freestanding ZrO₂ membrane with (-101) faces and 8 cation layers, derived from the monoclinic P21/c polymorph, 3 HF adsorbed on each surface per 35 Å² cell / one-shot HSE06 on r²SCAN+rVV10 orbitals and geometries (remark: this method missed its lab check; sensitive to the arrangement of H; the k-mesh can miss a band edge) / bulk-referenced ionization potential (average of the two surfaces): 8.71 eV
a free-standing (112) film of 8 cation layers cut from tetragonal (P42/nmc) HfO2, indexed on a 3.6 × 3.6 × 5.2 Å cell, at -3% biaxial strain, bare / r²SCAN+rVV10 (remark: not checked against measurements; it may have no barrier to the lower form; only metastable; the k-mesh can miss a band edge) / ionization energy averaged over both surfaces: 5.98 eV / mean of the top- and bottom-surface EAs: 2.36 eV / calculated band gap (counting any surface states): 3.62 eV
unsupported (001) nanosheet comprising 6 cationic layers of t-Hf₀.₅Zr₀.₅O₂ (P42/nmc), indices based on a 3.6 × 3.6 × 5.2 Å unit cell, layered Hf/Zr ordering, 2 adsorbed NH₃ per face, 26 Å² surface cell / one-shot HSE06 on r²SCAN+rVV10 orbitals and geometries (remark: this method missed its lab check; it may have no barrier to the lower form; sensitive to the arrangement of H; only metastable; the k-mesh can miss a band edge) / bulk-referenced ionization potential (average of the two surfaces): 5.39 eV
freestanding (01-12)-oriented α-Ga₂O₃ (corundum structure, R-3c) film 8 cation layers thick, indexing cell 5.0 Å × 5.0 Å × 13.4 Å, H₂O uptake of 3 per 27 Å² per side / one-shot HSE06 on r²SCAN+rVV10 orbitals and geometries (remark: this method missed its lab check; some molecules are loosely bound and turn easily; sensitive to the arrangement of H; the k-mesh can miss a band edge) / bulk-referenced ionization potential (average of the two surfaces): 9.09 eV